Simulation summary

optB88-vdW//rev-vdW-DF2 run on the reaction CH3C(CH)CHC(CH2)CH3* → CH3C(C)CHC(CH2)CH3* + H* on Ru(0001) (remark: not checked against measurements) finished: reaction energy with each species adsorbed separately = -0.40 eV
optB88-vdW//r2SCAN+rVV10 run on Mo (110), bare, reaction MoO2Cl2 → MoO2Cl* + Cl* at a full inhibitor layer of hexanethiol (bound by HexSH → C6H13* + S* + ½ H2; 2.6 per nm²), less one molecule per cell,, surface cell area 1.54 nm² (remark: not checked against measurements) finished: adsorbed-product state energy with respect to the isolated reactants = -4.39 eV
RPBE//r2SCAN+rVV10 run on clean Si(001)-(2×1) with a single subsurface C dopant atom just under the site, reaction PH3(g) → PH2* + H* (dissociative adsorption) at the two atoms of one dimer (bare Si and bare Si), 2.36 nm² supercell (remark: not checked against measurements) finished: E_rxn (product vs. separated reactants) = -1.89 eV
ωB97M-V//r2SCAN+rVV10 with a CCSD(T) cluster correction run on Si(100) 2×1 with both atoms of every dimer bearing one H, etch step (*Si)SiCl3 → *SiCl + SiCl2(g) (SiCl2 leaving; once the site has reacted with 2 HCl), 1.18 nm² supercell (remark: r2SCAN+rVV10 missed its lab check on desorption) finished: ΔE_rxn (to separated products) = 1.89 eV, desorption energy (E_des) of the gas-phase product = 0.37 eV
RPBE//rev-vdW-DF2 run on the reaction Ir(CH2CHCH2)(CH2CCH2)* → Ir(CH2CHCH2)* + CH2CCH2* on Ir(111) (remark: this method puts whole depositions too far uphill) finished: reaction energy with each species adsorbed separately = -0.15 eV
r2SCAN on r2SCAN+rVV10 geometries run on glassy Al2O3, reaction Al-O + HF → Al-F + H-O of one molecule with one Al-O bond, a single 1.68 Å bond, picked for its low product energy, between the attacked Al (bound to 4 O) and the leaving O (bound to 2 Al, bond angle 125°) (remark: the same calculation in r2SCAN+rVV10 missed its lab check on reaction energies; a learned potential made the glass; other bonds change too; the search is unsure in glasses with a metal; the molecule falls apart with no barrier; the attacked bond doesn't fully break) finished: reaction energy relative to the gas-phase molecule and the pristine glass (negative = exothermic) = -1.38 eV
rev-vdW-DF2 run on MoO(NH3)(ad) → MoO(NH2)(ad) + H(ad) on β-Mo2N(001) (Mo/N-terminated) (remark: this method puts whole depositions too far uphill) finished: reaction energy with each species adsorbed separately = -1.26 eV
rev-vdW-DF2//r2SCAN+rVV10 run on amorphous SiO2 with a methylated surface, used as a model of SiOCH, having 2.8 Si-CH3 and 1.4 OH per square nanometer, reaction O-H* + Si3H8 → O-SiH2(SiH3)* + SiH4, surface cell area 1.45 nm² (remark: not checked against measurements; one patch of a glass that a learned potential made; the slab may have a lower form) finished: adsorbed-product state energy with respect to the isolated reactants = -1.19 eV, ΔEr for non-interacting reactants going to non-interacting products = -1.05 eV, product desorption energy = 0.14 eV
RPBE//r2SCAN+rVV10 run on (100)-oriented TiN with a clean surface, etch step *Ti + *NH2 + HF(g) → *Ti-F + NH3(g) (HF turning NH2 into NH3; once the site has reacted with 2 HF), 1.16 nm² supercell (remark: not checked against measurements; its electronic state is in doubt) finished: reaction energy with products still adsorbed, relative to the separated reactants = -1.42 eV, desorption energy (E_des) of the gas-phase product = 0.79 eV
HSE06-D3(BJ)//r2SCAN+rVV10 run on bare GaN(10-10), reaction MoO2Cl2 → MoO2Cl* + Cl* (dissociative adsorption), 0.99 nm² cell (remark: not checked against measurements) finished: E_rxn (product vs. separated reactants) = -3.68 eV
rev-vdW-DF2 run on CH2CH* → CH2* + CH* on Rh(111) (remark: not checked against measurements) finished: reaction energy with each species adsorbed separately = -0.29 eV
rev-vdW-DF2 run on CH3C(O)N* + O* → CH2C(O)N* + OH* on Cu(111) (remark: not checked against measurements) finished: reaction energy with each species adsorbed separately = 0.72 eV
optB88-vdW//rev-vdW-DF2 run on the reaction CH3C(CH)NH* → CH3C(CH)N* + H* on Si-terminated CoSi2(111) (remark: not checked against measurements) finished: reaction energy with each species adsorbed separately = 0.31 eV
ωB97M-V//r2SCAN+rVV10 run on fluorinated (-111) facet of m-HfO2 carrying 18.3 F per square nanometre, ligand transfer F* + BBr3 → Br* + BFBr2, which hands Br to a top Hf atom (originally bonded to 5 F and 3 O), 1.31 nm² supercell (remark: not checked against measurements; a surface atom is also pulled from its site; the starting site has a lower form; the surface is metastable, as it has a lower form) finished: reaction energy with products still adsorbed, relative to the separated reactants = -0.21 eV
rev-vdW-DF2 on r2SCAN+rVV10 geometries run on amorphous GeO2, reaction Ge-O + H2 → Ge-H + H-O of one molecule with one Ge-O bond, at one 1.75 Å bond picked as typical, with the attacked Ge bonded to 4 O, and the leaving O to 2 Ge at an angle of 132° to the bond (remark: the same calculation in r2SCAN+rVV10 missed its lab check on reaction energies; a learned potential made the glass; reducing the cations instead may be far more favourable) finished: reaction energy relative to the gas-phase molecule and the pristine glass (negative = exothermic) = 0.45 eV
ωB97M-V//r2SCAN+rVV10 run on a-Si3N4 with 4.3 NH2/nm² and 4.3 NH/nm², reaction N-H* + Ru(tmm)(CO)3 → N-Ru(CO)3(tmm·H)* (Ru(tmm)(CO)3 = tricarbonyl(trimethylenemethane)ruthenium) at a full inhibitor layer of benzotriazole (bound by benzotriazole + NH2* → C6H4N3* + NH3; 3.4 per nm²), surface cell area 1.16 nm² (remark: not checked against measurements; its edge-sharing tetrahedra may be unusually reactive; one patch of a glass that a learned potential made; the slab has a lower form) finished: adsorbed-product state energy with respect to the isolated reactants = 1.53 eV
rev-vdW-DF2 run on reaction SiH3Cl(a) → SiH3(a) + Cl(a) on RhSi(011) in the MnP structure with Si termination (axes b < a < c) (remark: not checked against measurements) finished: reaction energy with each species adsorbed separately = -1.13 eV